DFT results

ordered Sc$_{0.2}$Ga$_{0.8}$N (#119) by PBEsol => atomic volume 12 Å^3/atom
CdPb$_{2}$S$_{2}$Se (#1) by r²SCAN => atomic volume 27 Å^3/atom
Pb2Si3C4Ge (I-4m2) by MACE-MPA-0 (machine-learned potential) (remark: doubtful: it relaxed to a cell whose proportions differ from the given one's by over 8%) => VRH shear modulus G 43.47 GPa, Young's modulus (Voigt–Reuss–Hill average) 117.4 GPa, elastic tensor component C$_{11}$ 207.7 GPa, elastic tensor component C$_{12}$ 64.84 GPa, elastic tensor component C$_{13}$ 112.4 GPa, elastic tensor component C$_{33}$ 184.1 GPa
Cu$_{4}$Si (#121) by PBEsol => lowest ω$_{opt}$(Γ) (< 0 if imaginary) 52.00 cm⁻¹
Al$_{4}$GdY (#216) by PET-OMat-S (machine-learned potential) => formation enthalpy -0.5 eV per atom
Si4Sn3Ge (P1) by PET-OMAD-S (machine-learned potential) => highest Gamma-point phonon wavenumber of the calculated cell 469.4 cm⁻¹, alloy formation enthalpy from the C2/c parent compounds SiGe and SiSn 12.58 meV per atom
ZrGe$_{2}$O$_{6}$ (#162) by HSE06 => computed smallest valence-to-conduction band gap at the same k-point 5.499 eV
Al$_{2}$InPAs$_{2}$ (#44), pressure: 0.5 GPa by r²SCAN => atomic volume 24 Å^3/atom
GaCaSiN (#129) by TPSS => formation enthalpy -0.6 eV per atom
Ag$_{4}$BC (#123) by HISS => atomic volume 15 Å^3/atom
SnTiS$_{4}$ (#164), +2.25% (0001) biaxial strain, out-of-plane dimension fixed by SOGGA11-X => computed smallest valence-to-conduction band gap at the same k-point 3.091 eV
ordered CsCdBr$_{0.5}$Cl$_{2.5}$ (#8) by PET-MAD-S 1.6 (machine-learned potential) => atomic volume 30 Å^3/atom
RuW (#65) by r2SCAN+SOC => near-Fermi-level density of states (DOS, window half-width ≈ 0.2 eV) 0.449 states/eV per atom, average Fermi velocity 4.694 10⁵ m/s
AuIr$_{2}$Y$_{3}$ (#123) by r²SCAN => lattice parameter a 3.396 Å, c-axis length 10.91 Å, D$_{calc}$ 11.19 g cm⁻³, average nearest-neighbour interatomic distance 2.977 Å
IrTaGe (#216) by SCAN+rVV10 => formation enthalpy -0.8 eV per atom
Mo$_{3}$As$_{2}$P (#190) by SCAN+rVV10 => atomic volume 15 Å^3/atom